DFT results

Within MACE-MPA-0 (machine-learned potential), Nb substituting for Cu in CuBC4N4 in P-43m (1 in 4) is found to have a substitution energy E_sub of -0.49 eV.
Within DFT (r2SCAN), TaZrO₄ in P2₁/c is found to have an average DOS within approximately ±0.4 eV of the Fermi level of 0.473 states/eV per atom.
Within DFT-LDA, a (010)-oriented film of In₅Ge (approx. thickness 8 Å, Al instead of the outermost In) is found to have an average DOS within approximately ±0.2 eV of the Fermi level of 0.494 states/eV per atom.
Cu replacing Si (Cu_{Si}) in AlB2-type YSi₂ (1 out of 16) was studied in hybrid DFT (HSE06), where its substitution energy E_sub equals -1.75 eV.
Within r2SCAN+SOC, Ge replacing Ga (Ge_{Ga}) (site 2 of 3) in AlGa₄Au₃Ca₂ in C222 (1 out of 12) (remark: doubtful: it includes the strain energy of another functional's geometry) is found to have a substitution energy E_sub of 0.40 eV.
A neutral Te vacancy (site 3 of 5) in Pb4Sn3Se2Te5 in Cm (42-atom cell) was studied in hybrid DFT (HSE06), where its theoretical largest eigenvalue gap in the neighborhood of the Fermi level equals 0.320 eV and its theoretical occupied-unoccupied gap equals 0.128 eV.
Within hybrid DFT (HSE06), InRbS₂ in R3̄m is found to have an electron effective mass of 0.22 m₀.
The (11-20) surface of LaNiO3 in R-3c (10.8 Å film) was studied in DFT (PBEsol), where its average DOS within approximately ±0.2 eV of the Fermi level equals 0.436 states/eV per atom.
Within hybrid DFT (HSE06), a two-dimensional structure of MoNCl₃ in P1̄ (1L) is found to have a theoretical lowest direct band-gap energy E_dir of 2.834 eV.
Ga replacing Si (Ga_{Si}) in SiWO₅ in C2/c (1 out of 4) was studied in DFT (r2SCAN), where its net magnetic moment of the simulation cell (spin only) equals 1 μB and its largest local spin magnetic moment μ_spin equals 0.088 μB.
Within DFT (PBEsol), a neutral Co-site vacancy (V_{Co}) (next to 12 Co) in Co₇Cr in Fm3̄m (32-atom supercell) (remark: doubtful) is found to have an average DOS within approximately ±0.4 eV of the Fermi level of 1.277 states/eV per atom, a degree of spin polarisation around EF of -46.91 %, a net magnetic moment of the simulation cell (spin only) of 30.17 μB and a largest local spin magnetic moment μ_spin of 1.799 μB.
Within HSE03, ZnNiPd₂Sc₄(112̄0) surface in R3̄m (9.2 Å thin film) is found to have a theoretical bandgap of 0.00 eV.
MgZnSSe in P63mc was studied in hybrid DFT (HSE06), where its theoretical lowest direct band-gap energy E_dir equals 3.106 eV.
Within rev-vdW-DF2, Cd substituting for Mg (site 2 of 2) in Mg2Zn5S7 in R3m (1 in 6) (remark: doubtful: it includes the strain energy of another functional's geometry) is found to have a substitution energy E_sub of 1.81 eV.
Within HISS, V₄N₃(100) surface in I4/mmm (6.1 Å thin film) is found to have a work function φ of 3.15 eV.
Within DFT (r2SCAN), Ga₂W₃Nb₃ in R32 is found to have a D_calc of 12.41 g/cm^3, an avg. NN distance rNN of 2.602 Å, a cell length a of 7.177 Å, a lattice parameter c of 8.723 Å, an average nearest-neighbor distance around W (CN = 14) of 2.939 Å and an average nearest-neighbor distance around Nb (CN = 14) of 2.944 Å.